Relaxed structures from a DFT study of MoH2(EtCp)2 adsorbed on Mo(110) precovered with 1.7 (EtCp) per nm²

They can include metastable forms and reference structures, such as a clean host or a free molecule. Learned potentials proposed many of the starting structures, and made any amorphous part.

A slab (C35H47Mo101), relaxed in rev-vdW-DF2 with the first 50 atoms held:
183
Lattice="13.6343 0 0 -4.5448 12.8545 0 0 0 27.5" pbc="T T F"
Mo 0 0 6
Mo 2.727 0 6
Mo 5.454 0 6
Mo 8.181 0 6
Mo 10.907 0 6
Mo -0.909 2.571 6
Mo 1.818 2.571 6
Mo 4.545 2.571 6
Mo 7.272 2.571 6
Mo 9.998 2.571 6
Mo -1.818 5.142 6
Mo 0.909 5.142 6
Mo 3.636 5.142 6
Mo 6.363 5.142 6
Mo 9.089 5.142 6
Mo -2.727 7.713 6
Mo 0 7.713 6
Mo 2.727 7.713 6
Mo 5.454 7.713 6
Mo 8.181 7.713 6
Mo -3.636 10.284 6
Mo -0.909 10.284 6
Mo 1.818 10.284 6
Mo 4.545 10.284 6
Mo 7.272 10.284 6
Mo 0.909 1.286 8.226
Mo 3.636 1.286 8.226
Mo 6.363 1.286 8.226
Mo 9.089 1.286 8.226
Mo 11.816 1.286 8.226
Mo 0 3.856 8.226
Mo 2.727 3.856 8.226
Mo 5.454 3.856 8.226
Mo 8.181 3.856 8.226
Mo 10.907 3.856 8.226
Mo -0.909 6.427 8.226
Mo 1.818 6.427 8.226
Mo 4.545 6.427 8.226
Mo 7.272 6.427 8.226
Mo 9.999 6.427 8.226
Mo -1.818 8.998 8.226
Mo 0.909 8.998 8.226
Mo 3.636 8.998 8.226
Mo 6.363 8.998 8.226
Mo 9.089 8.998 8.226
Mo -2.727 11.569 8.226
Mo 0 11.569 8.226
Mo 2.727 11.569 8.226
Mo 5.454 11.569 8.226
Mo 8.181 11.569 8.226
Mo 10.91 0.01 10.43
Mo -0.903 2.564 10.421
Mo 1.81 2.554 10.438
Mo 7.262 2.578 10.431
Mo 9.085 5.141 10.437
Mo 3.637 5.157 10.442
Mo 2.702 7.721 10.44
Mo 8.194 7.71 10.444
Mo 10.896 7.709 10.414
Mo 4.541 10.3 10.422
Mo 7.245 10.287 10.448
Mo 9.075 12.84 10.438
Mo 5.447 0.027 10.454
Mo 4.525 2.593 10.479
Mo 9.992 2.582 10.477
Mo -1.813 5.138 10.482
Mo 0.924 5.115 10.451
Mo 6.379 5.131 10.466
Mo -0.017 7.706 10.459
Mo 5.454 7.712 10.471
Mo -3.636 10.282 10.477
Mo -0.888 10.274 10.473
Mo 1.816 10.302 10.495
Mo -1.812 12.831 10.452
Mo 3.641 12.852 10.471
Mo 9.048 9.005 12.546
Mo 0.939 1.316 12.555
Mo 6.37 1.318 12.57
Mo 9.002 1.3 12.582
Mo 11.8 1.284 12.644
Mo 10.968 3.821 12.581
Mo 5.472 3.885 12.559
Mo -0.919 6.439 12.555
Mo 4.542 6.42 12.575
Mo 1.84 6.513 12.587
Mo 6.391 8.986 12.57
Mo -2.687 11.518 12.614
Mo 2.688 11.567 12.607
Mo 3.615 1.309 12.693
Mo 0.056 3.858 12.684
Mo 7.255 6.445 12.69
Mo 9.983 6.417 12.688
Mo -1.892 8.959 12.669
Mo 0.886 9.019 12.741
Mo 3.722 9.043 12.673
Mo -0.03 11.646 12.701
Mo 5.479 11.597 12.666
Mo 8.196 11.592 12.674
Mo 2.766 3.913 12.75
Mo 8.189 3.863 12.771
H -1.138 8.293 14.313
C 3.106 7.444 14.39
H 0.372 11.41 14.541
C 10.016 0.448 14.562
C 1.945 1.528 14.605
C 0.764 2.453 14.604
C 9.867 4.659 14.564
C 1.589 7.564 14.558
C 2.609 9.736 14.616
C 3.15 2.397 14.678
C 1.3 3.827 14.718
H 9.081 0.99 14.826
C 11.336 1.079 14.763
C 7.667 5.394 14.751
C 9.94 6.106 14.84
H 3.641 6.596 14.848
C 8.565 6.566 14.805
C 3.708 8.76 14.783
Mo -0.811 10.053 14.832
C 6.976 11.547 14.835
C 5.557 11.874 14.843
C 7.734 12.805 14.758
C 2.752 3.788 14.947
H 10.737 4.03 14.859
C 8.492 4.154 14.876
C 1.305 9.017 14.872
H 4.088 2.037 15.127
H 2.709 10.744 15.055
H 13.251 0.045 15.246
H 1.883 0.639 15.232
H -0.105 2.175 15.204
H 0.715 4.624 15.193
H 6.688 5.433 15.239
H 1.028 6.85 15.181
H 8.255 7.517 15.241
H 8.58 10.166 15.169
H 6.991 9.437 15.26
H 6.807 1.865 15.388
H 11.47 1.935 15.431
H 10.742 6.593 15.396
H 4.794 11.325 15.389
H -3.442 11.583 15.373
C 7.556 10.344 15.54
H 5.38 7.932 15.816
H 4.442 4.76 15.889
H 10.214 8.934 15.878
H 0.906 9.165 15.899
C -2.671 11.048 15.922
C 4.614 8.713 15.99
H 9.115 2.537 16.14
C 8.303 3.282 16.103
C 3.376 4.548 16.093
H 5.152 9.656 16.114
C 6.952 2.582 16.218
H 6.122 3.306 16.174
H 2.874 5.522 16.195
C -2.661 9.649 16.182
H -1.194 12.65 16.436
C -1.494 11.607 16.49
H 1.589 12.01 16.588
C -1.478 9.349 16.931
H 8.449 3.925 16.997
C 7.584 10.511 17.066
C -0.752 10.571 17.135
H 6.871 2.034 17.17
H 3.273 7.493 17.232
H -1.202 8.372 17.325
C 3.859 8.423 17.296
H 3.778 2.838 17.401
C 3.24 3.798 17.427
H 8.22 11.362 17.355
H 3.166 9.244 17.533
H 6.575 10.697 17.464
H 2.183 3.585 17.647
H 7.987 9.609 17.552
C 1.303 11.99 17.651
H 5.281 0.057 17.856
H 1.103 9.842 17.91
C 0.476 10.748 17.982
H 4.561 8.323 18.139
H 3.651 4.394 18.257
H 2.219 12.024 18.258
H 0.157 10.795 19.04

A slab (C35H47Mo101), relaxed in rev-vdW-DF2 with the first 50 atoms held:
183
Lattice="13.6343 0 0 -4.5448 12.8545 0 0 0 27.5" pbc="T T F"
Mo 0 0 6
Mo 2.727 0 6
Mo 5.454 0 6
Mo 8.181 0 6
Mo 10.907 0 6
Mo -0.909 2.571 6
Mo 1.818 2.571 6
Mo 4.545 2.571 6
Mo 7.272 2.571 6
Mo 9.998 2.571 6
Mo -1.818 5.142 6
Mo 0.909 5.142 6
Mo 3.636 5.142 6
Mo 6.363 5.142 6
Mo 9.089 5.142 6
Mo -2.727 7.713 6
Mo 0 7.713 6
Mo 2.727 7.713 6
Mo 5.454 7.713 6
Mo 8.181 7.713 6
Mo -3.636 10.284 6
Mo -0.909 10.284 6
Mo 1.818 10.284 6
Mo 4.545 10.284 6
Mo 7.272 10.284 6
Mo 0.909 1.286 8.226
Mo 3.636 1.286 8.226
Mo 6.363 1.286 8.226
Mo 9.089 1.286 8.226
Mo 11.816 1.286 8.226
Mo 0 3.856 8.226
Mo 2.727 3.856 8.226
Mo 5.454 3.856 8.226
Mo 8.181 3.856 8.226
Mo 10.907 3.856 8.226
Mo -0.909 6.427 8.226
Mo 1.818 6.427 8.226
Mo 4.545 6.427 8.226
Mo 7.272 6.427 8.226
Mo 9.999 6.427 8.226
Mo -1.818 8.998 8.226
Mo 0.909 8.998 8.226
Mo 3.636 8.998 8.226
Mo 6.363 8.998 8.226
Mo 9.089 8.998 8.226
Mo -2.727 11.569 8.226
Mo 0 11.569 8.226
Mo 2.727 11.569 8.226
Mo 5.454 11.569 8.226
Mo 8.181 11.569 8.226
Mo 10.913 0.007 10.426
Mo 1.799 2.557 10.441
Mo 7.265 2.568 10.427
Mo 9.103 5.149 10.445
Mo 3.638 5.151 10.438
Mo -2.724 7.721 10.396
Mo 2.707 7.716 10.441
Mo 8.185 7.72 10.433
Mo 4.545 10.296 10.425
Mo 7.247 10.286 10.449
Mo 9.071 12.845 10.435
Mo 5.449 0.023 10.45
Mo 4.521 2.59 10.471
Mo 9.995 2.579 10.488
Mo 12.706 2.584 10.457
Mo -1.795 5.137 10.472
Mo 0.926 5.115 10.45
Mo 6.381 5.129 10.475
Mo -0.01 7.708 10.462
Mo 5.458 7.707 10.473
Mo -3.632 10.283 10.476
Mo -0.885 10.273 10.472
Mo 1.82 10.298 10.495
Mo -1.818 12.832 10.451
Mo 3.644 12.842 10.471
Mo -0.906 6.425 12.54
Mo 0.926 1.318 12.556
Mo 6.359 1.293 12.55
Mo 9.012 1.263 12.566
Mo 5.45 3.866 12.56
Mo 4.553 6.408 12.57
Mo 9.988 6.412 12.577
Mo 1.853 6.506 12.587
Mo 6.411 8.972 12.574
Mo 9.053 8.999 12.554
Mo -2.686 11.518 12.613
Mo 2.69 11.558 12.61
Mo 3.608 1.301 12.683
Mo 11.79 1.274 12.656
Mo 8.152 3.83 12.734
Mo 0.039 3.863 12.699
Mo 2.761 3.907 12.742
Mo 10.894 3.904 12.716
Mo 7.302 6.447 12.703
Mo -1.892 8.953 12.673
Mo 0.889 9.006 12.743
Mo 3.728 9.033 12.675
Mo -0.031 11.639 12.693
Mo 5.486 11.585 12.671
Mo 8.207 11.58 12.661
H -1.18 8.311 14.343
C 3.116 7.436 14.386
H 0.444 11.374 14.506
C 10.073 0.449 14.574
C 1.929 1.527 14.599
C 0.766 2.476 14.604
C 10.113 5.329 14.634
C 8.921 6.25 14.628
C 1.596 7.554 14.551
C 2.619 9.727 14.619
C 3.15 2.371 14.672
C 1.332 3.838 14.73
C 7.729 5.373 14.725
C 7.784 12.77 14.745
C 11.405 1.057 14.773
C 9.574 3.948 14.756
H 3.65 6.586 14.84
C 3.717 8.75 14.784
Mo -0.786 10.07 14.822
C 7.013 11.52 14.827
C 5.597 11.868 14.845
H 9.152 0.999 14.857
C 2.782 3.768 14.946
C 8.128 3.988 14.948
C 1.313 9.008 14.882
H 4.085 1.991 15.109
H 2.723 10.733 15.063
H 13.305 0.002 15.224
H 1.844 0.642 15.228
H -0.102 2.21 15.211
H 10.153 3.153 15.229
H 0.764 4.646 15.205
H 10.985 5.623 15.229
H 6.781 5.726 15.155
H 1.038 6.84 15.175
H 8.965 7.165 15.227
H 8.612 10.135 15.186
H 7.029 9.403 15.265
H 4.832 11.334 15.404
H -3.442 11.542 15.395
H 11.572 1.89 15.462
C 7.584 10.317 15.544
H 6.27 3.181 15.623
H 7.586 2.022 15.66
H 4.509 4.747 15.818
H 5.409 7.936 15.793
C 7.344 3.078 15.864
H 0.938 9.129 15.918
C -2.632 11.069 15.944
C 4.631 8.701 15.985
C 3.455 4.524 16.069
H 10.32 8.938 16.07
H 5.156 9.652 16.114
H 2.948 5.492 16.2
C -2.568 9.695 16.296
H 1.557 12.307 16.339
H -1.177 12.74 16.276
C -1.443 11.696 16.405
C -1.339 9.475 16.997
C 7.594 10.497 17.069
C -0.635 10.725 17.076
H 3.328 7.439 17.223
H 3.952 2.817 17.349
C 7.58 3.397 17.347
C 3.896 8.379 17.294
C 3.393 3.764 17.402
H -1.015 8.53 17.43
H 8.228 11.349 17.359
C 1.35 12.291 17.421
H 6.581 10.688 17.454
H 8.64 3.265 17.613
H 7.303 4.438 17.575
H 3.189 9.182 17.552
H 7.988 9.597 17.567
H 5.288 0.324 17.656
H 2.352 3.524 17.667
H 1.318 10.144 17.732
C 0.634 11.003 17.832
H 6.982 2.735 17.992
H 2.305 12.394 17.957
H 4.609 8.282 18.128
H 3.826 4.365 18.217
H 0.387 11.054 18.909

A slab (C35H47Mo101), relaxed in rev-vdW-DF2 with the first 50 atoms held:
183
Lattice="13.6343 0 0 -4.5448 12.8545 0 0 0 27.5" pbc="T T F"
Mo 0 0 6
Mo 2.727 0 6
Mo 5.454 0 6
Mo 8.181 0 6
Mo 10.907 0 6
Mo -0.909 2.571 6
Mo 1.818 2.571 6
Mo 4.545 2.571 6
Mo 7.272 2.571 6
Mo 9.998 2.571 6
Mo -1.818 5.142 6
Mo 0.909 5.142 6
Mo 3.636 5.142 6
Mo 6.363 5.142 6
Mo 9.089 5.142 6
Mo -2.727 7.713 6
Mo 0 7.713 6
Mo 2.727 7.713 6
Mo 5.454 7.713 6
Mo 8.181 7.713 6
Mo -3.636 10.284 6
Mo -0.909 10.284 6
Mo 1.818 10.284 6
Mo 4.545 10.284 6
Mo 7.272 10.284 6
Mo 0.909 1.286 8.226
Mo 3.636 1.286 8.226
Mo 6.363 1.286 8.226
Mo 9.089 1.286 8.226
Mo 11.816 1.286 8.226
Mo 0 3.856 8.226
Mo 2.727 3.856 8.226
Mo 5.454 3.856 8.226
Mo 8.181 3.856 8.226
Mo 10.907 3.856 8.226
Mo -0.909 6.427 8.226
Mo 1.818 6.427 8.226
Mo 4.545 6.427 8.226
Mo 7.272 6.427 8.226
Mo 9.999 6.427 8.226
Mo -1.818 8.998 8.226
Mo 0.909 8.998 8.226
Mo 3.636 8.998 8.226
Mo 6.363 8.998 8.226
Mo 9.089 8.998 8.226
Mo -2.727 11.569 8.226
Mo 0 11.569 8.226
Mo 2.727 11.569 8.226
Mo 5.454 11.569 8.226
Mo 8.181 11.569 8.226
Mo 5.471 0.009 10.42
Mo 10.92 0.009 10.436
Mo 1.8 2.575 10.425
Mo 7.268 2.571 10.433
Mo 0.92 5.127 10.433
Mo 3.635 5.153 10.434
Mo 9.098 5.15 10.442
Mo -2.73 7.722 10.393
Mo 2.704 7.714 10.446
Mo 8.182 7.722 10.433
Mo 4.544 10.289 10.43
Mo 7.244 10.287 10.449
Mo 2.715 0.001 10.475
Mo 13.621 0.004 10.466
Mo 4.524 2.59 10.461
Mo 9.997 2.579 10.492
Mo 12.72 2.576 10.469
Mo -1.802 5.14 10.465
Mo 6.378 5.128 10.476
Mo -0.017 7.711 10.458
Mo 5.456 7.704 10.475
Mo -3.638 10.293 10.477
Mo -0.895 10.276 10.473
Mo 1.822 10.291 10.49
Mo 3.651 12.84 10.468
Mo -0.926 6.425 12.538
Mo 9.009 1.247 12.575
Mo 3.71 1.271 12.57
Mo 6.359 1.284 12.554
Mo 5.419 3.866 12.567
Mo 4.53 6.387 12.578
Mo 9.975 6.418 12.575
Mo 1.842 6.489 12.58
Mo 6.402 8.956 12.579
Mo 9.046 9 12.551
Mo -2.695 11.539 12.637
Mo 2.675 11.547 12.601
Mo 0.929 1.323 12.69
Mo 11.802 1.263 12.661
Mo 8.152 3.824 12.745
Mo 0.006 3.899 12.679
Mo 2.716 3.867 12.714
Mo 10.875 3.909 12.71
Mo 7.296 6.435 12.706
Mo -1.907 8.951 12.664
Mo 0.87 9.001 12.741
Mo 3.721 9.016 12.683
Mo -0.023 11.631 12.676
Mo 5.47 11.573 12.667
Mo 8.187 11.575 12.676
C 3.043 7.38 14.409
H -1.243 8.336 14.368
C 2.675 2.148 14.503
H 0.455 11.349 14.486
C 9.947 0.348 14.583
C 10.108 5.361 14.632
C 8.892 6.25 14.622
C 1.526 7.539 14.55
C 2.587 9.686 14.633
C 7.719 5.342 14.721
C 11.271 0.987 14.758
C 1.331 1.585 14.792
H 3.582 1.56 14.787
C 0.445 2.755 14.769
C 2.702 3.602 14.837
C 1.269 3.971 14.754
C 9.604 3.97 14.755
C 3.668 8.689 14.797
Mo -0.816 10.091 14.81
C 6.92 11.453 14.837
C 7.674 12.713 14.752
H 9.012 0.876 14.855
H 3.537 6.523 14.896
C 1.269 8.993 14.867
C 5.506 11.778 14.858
C 8.159 3.969 14.958
H 2.698 10.689 15.078
H 10.203 3.186 15.222
H 0.913 4.886 15.232
H 6.768 5.674 15.159
H 10.975 5.678 15.223
H 0.939 6.843 15.164
H 8.915 7.166 15.222
H 8.534 10.076 15.172
H -3.505 11.547 15.231
H -0.527 2.741 15.261
H 6.953 9.334 15.264
H 8.623 12.813 15.272
H 4.736 11.195 15.353
H 1.198 0.8 15.539
H 11.41 1.789 15.49
C 7.507 10.25 15.54
H 6.392 2.918 15.587
H 4.639 3.941 15.701
H 5.338 7.86 15.84
C -2.697 11.119 15.823
H 7.883 2.039 15.861
C 7.439 3.046 15.912
H 0.839 9.142 15.884
C 3.578 4.097 15.965
C 4.554 8.62 16.021
H 3.45 5.184 16.09
H 10.288 8.99 16.082
H -1.283 12.834 16.066
H 5.073 9.569 16.186
H 1.502 12.426 16.207
C -2.619 9.774 16.274
C -1.524 11.795 16.262
C -1.4 9.621 17.006
C -0.711 10.883 17.007
C 7.535 10.426 17.065
H 3.442 2.328 17.247
H 3.235 7.318 17.199
C 3.269 3.414 17.306
C 3.777 8.271 17.3
H 8.177 11.274 17.349
C 1.268 12.477 17.282
H 5.196 0.52 17.444
C 7.485 3.552 17.361
H 6.994 4.534 17.453
H -1.07 8.713 17.506
H 3.039 9.053 17.535
H 6.527 10.622 17.461
H 2.217 3.567 17.591
H 7.929 9.523 17.557
H 8.524 3.663 17.707
H 1.236 10.352 17.719
C 0.548 11.214 17.76
H 2.208 12.619 17.836
H 6.971 2.851 18.038
H 3.906 3.815 18.11
H 4.459 8.185 18.16
H 0.288 11.329 18.829

A slab (C35H47Mo101), relaxed in rev-vdW-DF2 with the first 50 atoms held:
183
Lattice="13.6343 0 0 -4.5448 12.8545 0 0 0 27.5" pbc="T T F"
Mo 0 0 6
Mo 2.727 0 6
Mo 5.454 0 6
Mo 8.181 0 6
Mo 10.907 0 6
Mo -0.909 2.571 6
Mo 1.818 2.571 6
Mo 4.545 2.571 6
Mo 7.272 2.571 6
Mo 9.998 2.571 6
Mo -1.818 5.142 6
Mo 0.909 5.142 6
Mo 3.636 5.142 6
Mo 6.363 5.142 6
Mo 9.089 5.142 6
Mo -2.727 7.713 6
Mo 0 7.713 6
Mo 2.727 7.713 6
Mo 5.454 7.713 6
Mo 8.181 7.713 6
Mo -3.636 10.284 6
Mo -0.909 10.284 6
Mo 1.818 10.284 6
Mo 4.545 10.284 6
Mo 7.272 10.284 6
Mo 0.909 1.286 8.226
Mo 3.636 1.286 8.226
Mo 6.363 1.286 8.226
Mo 9.089 1.286 8.226
Mo 11.816 1.286 8.226
Mo 0 3.856 8.226
Mo 2.727 3.856 8.226
Mo 5.454 3.856 8.226
Mo 8.181 3.856 8.226
Mo 10.907 3.856 8.226
Mo -0.909 6.427 8.226
Mo 1.818 6.427 8.226
Mo 4.545 6.427 8.226
Mo 7.272 6.427 8.226
Mo 9.999 6.427 8.226
Mo -1.818 8.998 8.226
Mo 0.909 8.998 8.226
Mo 3.636 8.998 8.226
Mo 6.363 8.998 8.226
Mo 9.089 8.998 8.226
Mo -2.727 11.569 8.226
Mo 0 11.569 8.226
Mo 2.727 11.569 8.226
Mo 5.454 11.569 8.226
Mo 8.181 11.569 8.226
Mo -0.909 2.585 10.435
Mo 4.556 2.59 10.449
Mo 0.915 5.124 10.441
Mo 6.375 5.13 10.417
Mo 9.063 5.134 10.449
Mo 3.644 5.151 10.445
Mo 2.696 7.712 10.426
Mo 10.896 7.733 10.423
Mo 4.529 10.295 10.394
Mo 7.267 10.272 10.447
Mo -1.816 12.834 10.44
Mo 6.347 12.849 10.441
Mo 5.442 0.026 10.455
Mo 8.151 0.015 10.466
Mo 13.623 0.008 10.485
Mo 1.831 2.566 10.468
Mo 7.281 2.562 10.466
Mo 10.012 2.562 10.481
Mo 11.8 5.15 10.469
Mo -0.015 7.704 10.47
Mo 5.463 7.701 10.476
Mo 8.198 7.707 10.454
Mo -0.891 10.274 10.491
Mo 1.812 10.296 10.48
Mo 9.993 10.291 10.483
Mo 0.919 1.272 12.535
Mo 0.009 3.884 12.543
Mo 5.398 3.86 12.617
Mo 8.228 3.922 12.625
Mo 10.906 3.871 12.585
Mo -0.897 6.432 12.565
Mo 4.519 6.449 12.573
Mo 1.852 6.479 12.635
Mo 6.368 9.02 12.559
Mo 9.016 8.973 12.643
Mo 3.697 9.051 12.623
Mo -2.722 11.515 12.639
Mo 2.663 11.592 12.585
Mo 5.469 11.605 12.564
Mo 9.082 1.247 12.717
Mo 3.598 1.28 12.654
Mo 11.839 1.328 12.72
Mo 6.366 1.353 12.692
Mo 2.739 3.896 12.677
Mo 7.202 6.421 12.745
Mo 10.052 6.444 12.653
Mo -1.882 8.978 12.69
Mo -0.044 11.6 12.653
Mo 8.155 11.558 12.7
Mo 0.898 9.007 12.764
H -1.141 8.362 14.348
C 3.16 7.518 14.446
C 9.438 4.923 14.514
C 8.818 7.206 14.508
C 2.57 9.794 14.541
H 0.401 11.346 14.485
C 5.559 2.608 14.607
C 7.916 5.03 14.62
C 1.64 7.595 14.594
C 6.56 11.801 14.599
C 5.346 12.7 14.618
C 10.409 1.237 14.745
C 4.963 1.264 14.739
C 3.187 2.77 14.686
C 4.416 3.61 14.701
C 3.714 8.88 14.733
C 7.731 12.695 14.705
C 9.976 6.29 14.761
C 7.568 6.457 14.828
C 11.857 1.215 14.927
C 3.539 1.388 14.875
H 8.891 8.247 14.892
C 1.299 9.047 14.888
Mo -0.825 10.096 14.873
H 2.653 10.831 14.925
H 3.704 6.716 14.96
H 5.514 0.413 15.138
H 2.236 3.149 15.092
H 9.956 4.124 15.068
H 9.808 2.021 15.219
H 6.448 2.811 15.21
H 7.364 4.303 15.221
H -1.011 5.53 15.25
H 1.106 6.868 15.22
H 6.549 10.889 15.199
H 4.493 12.399 15.237
H 8.669 12.356 15.157
H 2.865 0.639 15.258
H 12.504 3.18 15.505
H 5.688 8.607 15.547
H 0.1 1.935 15.618
H 6.906 6.781 15.635
H -3.028 12.128 15.585
H 5.258 5.369 15.678
C 12.662 2.135 15.806
C 4.477 4.61 15.85
H -2.409 7.624 15.758
C 4.726 9.074 15.834
H 3.51 5.14 15.879
C 10.857 6.611 15.933
H 0.957 9.202 15.93
H 4.917 10.153 15.939
H 10.046 9.527 15.96
C -2.379 11.404 16.073
C -1.593 5.691 16.179
C -2.67 10.021 16.259
H 11.72 4.707 16.547
C -1.125 11.671 16.695
H -0.617 12.629 16.731
H 10.227 6.644 16.849
H -0.912 6.115 16.936
H 1.972 11.493 16.903
C -1.576 9.447 16.995
H 4.117 7.429 17.149
C 4.69 3.945 17.218
C 4.268 8.518 17.191
C 12.351 1.949 17.298
H 5.677 3.464 17.286
C -0.635 10.479 17.284
H 3.926 3.174 17.403
H -1.501 8.426 17.36
H 11.297 2.183 17.514
H 3.316 8.977 17.499
H 12.534 0.909 17.609
H -0.655 2.607 17.918
C 1.63 11.45 17.948
H 4.624 4.69 18.026
H 5.014 8.727 17.973
H 1.05 9.355 17.984
C 0.589 10.347 18.144
H 1.22 12.437 18.208
H 2.508 11.276 18.586
H 0.259 10.342 19.199

A slab (C35H47Mo101), relaxed in rev-vdW-DF2 with the first 50 atoms held:
183
Lattice="13.6343 0 0 -4.5448 12.8545 0 0 0 35" pbc="T T F"
Mo 0 0 6
Mo 2.727 0 6
Mo 5.454 0 6
Mo 8.181 0 6
Mo 10.907 0 6
Mo -0.909 2.571 6
Mo 1.818 2.571 6
Mo 4.545 2.571 6
Mo 7.272 2.571 6
Mo 9.998 2.571 6
Mo -1.818 5.142 6
Mo 0.909 5.142 6
Mo 3.636 5.142 6
Mo 6.363 5.142 6
Mo 9.089 5.142 6
Mo -2.727 7.713 6
Mo 0 7.713 6
Mo 2.727 7.713 6
Mo 5.454 7.713 6
Mo 8.181 7.713 6
Mo -3.636 10.284 6
Mo -0.909 10.284 6
Mo 1.818 10.284 6
Mo 4.545 10.284 6
Mo 7.272 10.284 6
Mo 0.909 1.286 8.226
Mo 3.636 1.286 8.226
Mo 6.363 1.286 8.226
Mo 9.089 1.286 8.226
Mo 11.816 1.286 8.226
Mo 0 3.856 8.226
Mo 2.727 3.856 8.226
Mo 5.454 3.856 8.226
Mo 8.181 3.856 8.226
Mo 10.907 3.856 8.226
Mo -0.909 6.427 8.226
Mo 1.818 6.427 8.226
Mo 4.545 6.427 8.226
Mo 7.272 6.427 8.226
Mo 9.999 6.427 8.226
Mo -1.818 8.998 8.226
Mo 0.909 8.998 8.226
Mo 3.636 8.998 8.226
Mo 6.363 8.998 8.226
Mo 9.089 8.998 8.226
Mo -2.727 11.569 8.226
Mo 0 11.569 8.226
Mo 2.727 11.569 8.226
Mo 5.454 11.569 8.226
Mo 8.181 11.569 8.226
Mo 5.456 0.009 10.444
Mo 1.814 2.566 10.426
Mo 9.981 2.555 10.439
Mo -1.809 5.147 10.444
Mo 3.648 5.158 10.444
Mo 5.464 7.727 10.417
Mo 10.891 7.697 10.429
Mo -0.918 10.262 10.439
Mo 7.273 10.285 10.44
Mo 9.988 10.287 10.45
Mo 3.627 12.834 10.429
Mo 6.369 12.846 10.45
Mo 0.004 0.005 10.475
Mo 4.522 2.589 10.473
Mo 7.249 2.576 10.459
Mo 12.71 2.582 10.479
Mo 0.933 5.126 10.473
Mo 6.38 5.139 10.46
Mo 9.109 5.129 10.478
Mo 0.013 7.693 10.459
Mo 2.718 7.728 10.46
Mo 8.176 7.714 10.461
Mo 1.8 10.297 10.478
Mo 4.547 10.28 10.461
Mo -1.802 12.844 10.479
Mo 3.629 1.292 12.548
Mo 6.338 1.293 12.538
Mo 0.009 3.852 12.548
Mo -0.892 6.406 12.538
Mo 0.908 1.284 12.559
Mo 9.108 1.298 12.582
Mo 4.539 6.419 12.598
Mo 7.292 6.438 12.563
Mo 9.992 6.476 12.563
Mo -1.811 9.019 12.582
Mo 3.639 9.021 12.564
Mo 6.367 9.004 12.585
Mo 9.06 9.04 12.573
Mo 2.775 11.579 12.564
Mo 5.503 11.555 12.573
Mo 8.179 11.567 12.614
Mo 11.772 1.291 12.722
Mo 2.71 3.832 12.722
Mo 8.182 3.824 12.713
Mo 5.454 3.907 12.716
Mo 10.919 3.888 12.734
Mo 1.866 6.444 12.717
Mo 0.878 8.988 12.714
Mo -2.706 11.529 12.722
Mo 0.026 11.59 12.732
C 10.184 1.522 14.639
C 8.951 2.383 14.629
C 4.681 5.313 14.643
C 3.45 6.182 14.645
C -0.734 9.235 14.63
C -1.958 10.108 14.639
C 11.337 2.458 14.727
C 9.422 3.787 14.738
C 4.198 3.914 14.745
C 2.294 5.258 14.748
C 0.431 10.148 14.741
C -1.463 11.507 14.726
C 10.864 3.826 14.949
C 2.756 3.892 14.947
C -0.016 11.52 14.948
H 10.999 6.672 15.016
H 2.639 12.552 15.052
H 10.178 0.612 15.247
H 8.088 2.059 15.219
H 12.287 2.151 15.183
H 4.813 3.116 15.177
H 8.789 4.576 15.161
H 1.336 5.571 15.181
H 5.539 5.635 15.241
H 3.466 7.098 15.243
H -0.749 8.314 15.22
H -2.813 9.798 15.248
H 1.385 9.816 15.165
H -2.069 12.3 15.182
H 4.898 0.665 15.62
H 2.405 1.874 15.578
H 0.973 2.898 15.598
H -1.008 4.822 15.645
C 2.054 2.891 15.828
C 11.556 4.76 15.915
C 0.631 12.49 15.911
C 10.962 6.161 16.003
C 2.146 12.374 16.031
H 9.911 6.144 16.329
H 2.456 11.38 16.387
H 7.088 0.264 16.738
H -2.112 6.784 16.715
H 11.516 4.296 16.921
H 0.183 12.317 16.909
C 2.277 3.171 17.322
H 3.349 3.133 17.572
H 1.904 4.171 17.594
H 1.754 2.43 17.944
H 0.461 12.459 19.232
H -0.938 11.396 19.497
H 3.849 8.805 19.958
C -0.324 12.187 19.953
H 3.583 0.214 20.114
C 2.875 9.141 20.301
H 1.704 7.24 20.359
C 1.742 8.313 20.516
H 3.174 11.35 20.543
C 2.528 10.481 20.638
C 0.668 9.128 20.991
C 1.149 10.487 21.06
H -0.345 8.795 21.2
C 0.299 11.705 21.271
H 0.906 12.516 21.706
H -0.502 11.482 21.996
H 3.9 8.735 22.386
Mo 2.301 9.27 22.568
H 2.189 7.582 22.699
H 1.08 11.621 23.86
H -0.967 9.708 23.974
H 3.801 11.457 24.003
C 1.656 10.735 24.119
C 3.091 10.656 24.182
H -0.536 8.084 24.515
C 1.091 9.463 24.499
C 3.408 9.332 24.616
C -0.361 9.154 24.709
C 2.198 8.616 24.813
H 4.408 8.934 24.755
H 2.12 7.579 25.128
C -0.828 9.512 26.128
H -1.897 9.293 26.259
H -0.67 10.581 26.335
H -0.266 8.941 26.88
